DFT results

crystal & space group & functional & E$_{form}$ [eV atom⁻¹] \\
\hline
Pt₄SmB & P6/mmm & r2SCAN & -0.86 \\